Q: What does r²SCAN give for CaLa3Sn12 (P4/mmm)?
A: The perceptual lightness L* is 89, the a* is 0.00, the colour coordinate b* is 4 and the C*_ab is 4.

Q: What does r²SCAN give for CsEu(NH2)3 (C2/c)?
A: The formation energy from the elements is -0.56 eV per atom.